Simulation summary

crystal & case & functional & remark & result \\
\hline
amorphous mixed oxide of indium, gallium and zinc in the atomic proportions 4:1:1 & 12 Ga atoms, defect-free, melt-quenched sample 3 & r²SCAN with semicore states & such values missed their lab check; a learned potential made the glass & mean absolute ⁷¹Ga quadrupolar coupling constant C_Q over all sites 14.9 MHz; average absolute nuclear quadrupole coupling constant (C_Q) of ⁷¹Ga for the 7 sites with 4-fold oxygen coordination 17.3 MHz; average absolute nuclear quadrupole coupling constant (C_Q) of ⁷¹Ga for the 4 sites with 5-fold oxygen coordination 12.2 MHz \\
amorphous InGaZnO4 with a low mass density of 5.24 g cm⁻³ & 24 Ga atoms, defect-free, melt-quenched sample 4 & LAK on r²SCAN geometries & such values missed their lab check; a learned potential made the glass & mean absolute ⁷¹Ga quadrupolar coupling constant C_Q over all sites 15.9 MHz; average absolute nuclear quadrupole coupling constant (C_Q) of ⁷¹Ga for the 22 sites with 4-fold oxygen coordination 15.9 MHz \\
amorphous mixed oxide of indium, gallium and zinc in the atomic proportions 2:2:1 & 28 Ga atoms, defect-free, melt-quenched sample 8 & LAK on r²SCAN geometries & such values missed their lab check; a learned potential made the glass & mean absolute ⁷¹Ga quadrupolar coupling constant C_Q over all sites 15.0 MHz; average absolute nuclear quadrupole coupling constant (C_Q) of ⁷¹Ga for the 25 sites with 4-fold oxygen coordination 15.1 MHz \\
amorphous In-Ga-Zn oxide (In:Ga:Zn = 5:1:6) & 6 Ga atoms, defect-free, quenched sample 4 & r2SCAN & such values missed their lab check; a learned potential made the glass & mean absolute ⁷¹Ga quadrupolar coupling constant C_Q over all sites 15.9 MHz; average absolute nuclear quadrupole coupling constant (C_Q) of ⁷¹Ga for the 5 sites with 4-fold oxygen coordination 17.0 MHz \\
non-crystalline Ga2O3 & 72 Ga atoms, defect-free, melt-quenched sample 3 & LAK on r²SCAN geometries & such values missed their lab check; a learned potential made the glass & mean absolute ⁷¹Ga quadrupolar coupling constant C_Q over all sites 17.4 MHz; average absolute nuclear quadrupole coupling constant (C_Q) of ⁷¹Ga for the 29 sites with 4-fold oxygen coordination 17.7 MHz; average absolute nuclear quadrupole coupling constant (C_Q) of ⁷¹Ga for the 40 sites with 5-fold oxygen coordination 17.2 MHz; average absolute nuclear quadrupole coupling constant (C_Q) of ⁷¹Ga for the 3 sites with 6-fold oxygen coordination 17.0 MHz \\
amorphous mixed oxide of indium, gallium and zinc in the atomic proportions 2:1:2 & 14 Ga atoms, defect-free, melt-quenched sample 1 & r²SCAN with semicore states & such values missed their lab check; a learned potential made the glass & mean absolute ⁷¹Ga quadrupolar coupling constant C_Q over all sites 16.8 MHz; average absolute nuclear quadrupole coupling constant (C_Q) of ⁷¹Ga for the 9 sites with 4-fold oxygen coordination 16.0 MHz; average absolute nuclear quadrupole coupling constant (C_Q) of ⁷¹Ga for the 5 sites with 5-fold oxygen coordination 18.2 MHz \\
amorphous mixed oxide of indium, gallium and zinc in the atomic proportions 3:1:1 & 14 Ga atoms, defect-free, melt-quenched sample 4 & r²SCAN with semicore states & such values missed their lab check; a learned potential made the glass & mean absolute ⁷¹Ga quadrupolar coupling constant C_Q over all sites 21.7 MHz; average absolute nuclear quadrupole coupling constant (C_Q) of ⁷¹Ga for the 12 sites with 4-fold oxygen coordination 23.1 MHz \\
a-In-Ga-O (cation ratio In:Ga = 1:5) & 60 Ga atoms, defect-free, melt-quenched sample 2 & r2SCAN & such values missed their lab check; a learned potential made the glass & mean absolute ⁷¹Ga quadrupolar coupling constant C_Q over all sites 16.1 MHz; average absolute nuclear quadrupole coupling constant (C_Q) of ⁷¹Ga for the 34 sites with 4-fold oxygen coordination 15.8 MHz; average absolute nuclear quadrupole coupling constant (C_Q) of ⁷¹Ga for the 20 sites with 5-fold oxygen coordination 17.9 MHz; average absolute nuclear quadrupole coupling constant (C_Q) of ⁷¹Ga for the 6 sites with 6-fold oxygen coordination 11.9 MHz \\